First-principles data

rhombohedral perovskite lanthanum aluminate, complex of a N-for-O substitution and a vacant O site, most favourable atomic arrangement for each defect charge
functional: HSE06
remark: rough, as the host's stress is far from linear; not checked against measurements
minimum principal component of the elastic dipole tensor, charge state -1, Fermi level at the valence band maximum (positive for expansion): -4.0 eV
median eigenvalue of P_ij for q = -1 and E_F = E_v (positive = lattice expansion): 3.9 eV
largest elastic dipole eigenvalue at charge -1, Fermi energy at the valence-band maximum (positive if the lattice expands): 5.6 eV

zinc blende ZnS, Na interstitial, in the lowest-lying minimum on its diffusion path
functional: r2SCAN
remark: not checked against measurements
relaxation volume (charge state +1, electron reservoir at the VBM): 16.6 Å3
defect relaxation volume in charge state +1 at E_F = E_CBM: 25.9 Å3

SiH2I2 on fluorinated bixbyite Y2O3(111) (3.1 bridging F/nm²), adsorbed as the whole molecule, 0.52 per square nanometre
functional: r2SCAN+rVV10
remark: at best metastable, as a reacted form is lower in r2SCAN+rVV10
d_min(I_ads-Y_surf): 3.33 Å
d_min(H_ads-Y_surf): 2.35 Å
d_min(Si_ads-O_surf): 1.70 Å
largest adsorption-induced change in I-Si bond length: 0.144 Å
largest adsorption-induced change in Si-H bond length: 0.057 Å

(NH2 + H)/AlN(10-10) (one Al-NH2 bond per top Al, one N-H bond per top N), Br atom (no bond to the surface; accepting 4 H bonds from N) of reacted HBr (split into Br (with no bond to the surface) and H (on N)), coverage = 1.08/nm2
functional: HSE06 ΔSCF on r2SCAN+rVV10 geometries
remark: its lab check passed, but had no case like this; other products may be lower
Br 3d5/2 core-level binding energy (CLBE, from the surface's pre-adsorption vacuum level, aligned to one measured peak): 71.67 eV